DFT results

r²SCAN predicts that the (112) surface plane of orthorhombic MgNiAl₄ (#63) (treated as non-magnetic) has a surface energy of 1.1 J/m².
r²SCAN predicts that cubic Sm₃InC (#221) (remark: 4f moments left out) has a magnetic moment of 0.0 μB per atom.
r²SCAN+rVV10 gives hexagonal Nb₃Se₃S (#176) a magnetic moment of 0.0 μB per atom.
r²SCAN gives the (001) surface of CaAl4S7 (Pmn21) a surface energy of 0.5 J/m².